ωB97M-V/SMD//B3LYP-D4 with no outer waters run on [WOCl(OH)4]²⁻(aq), octahedral, doublet finished: Wiberg index W_W–Cl = 0.43, tungsten–oxo Wiberg bond order (WBO) = 1.62, lowest Wiberg index between tungsten and a hydroxo ligand = 0.53, maximum tungsten–hydroxide bond order (Wiberg) = 0.69